First-principles data

formula	system	theory	remark	reaction barrier referenced to the separately adsorbed reactants [eV]
the reaction Ni(tmeda)* + O* → Ni(CH3N(CH3)CH2CHN(CH3)CH3)* + OH* on Ni(111)	tmeda: tetramethylethylenediamine	RPBE//rev-vdW-DF2	a lower minimum lies just before the saddle	1.85
reaction between surface-bound Zn(C2H5) and H that leaves Zn and C2H6 adsorbed on the (110) plane of molybdenum	-	rev-vdW-DF2	this method missed its lab check; only an estimate, as no saddle converged	0.94
reaction Ru(chd)(CO)3* + O* → Ru(cyclo[CH2CHCHCHCHCH])(CO)3* + OH* on Ru(0001) precovered with 5.0 O per nm²	1.59 nm² cell, chd: 1,3-cyclohexadiene	RPBE//rev-vdW-DF2	-	1.34
the reaction TiNCl* + H* → TiN* + HCl* on N/Ti-terminated TiN(100)	-	RPBE//rev-vdW-DF2	freeing the products takes more than this barrier; a lower minimum lies just before the saddle; only an estimate, as no saddle converged; a reactant or product has no intact minimum	2.12